Calculations on the (211) surface of CsCl-type CsI (space group Pm-3m) (ending in half a plane of CsI over CsI, from the bulk band edges) with HSE06 yield an electron affinity of 0.85 eV. As measured, CsI (Pm-3m) has an electron affinity of 0.1 eV.
Calculations on germanium-site gallium (Ga_Ge) in ordered Sn₀.₅Ge₀.₅Te (space group R3m) (growth conditions giving the lowest defect formation energy) with r2SCAN+rVV10 with HSE06 band edges yield a formation energy (charge +1, Fermi level at VBM) of 0.43 eV, a formation energy (charge 0, Fermi level at VBM) of 0.44 eV and a formation energy (charge -1, Fermi level at VBM) of 0.54 eV.
Calculations on the (110) surface of Tb2Cu2In (space group P4/mbm) (ending in Tb over 2 In) with r²SCAN yield a WF of 3.55 eV.
Calculations on migration of the silver interstitial in La₂O₃ (hexagonal, +1 charge state) with r²SCAN (remark: this method missed its lab check) yield an activation energy for migration in the (0 0 1) plane of 0.85 eV.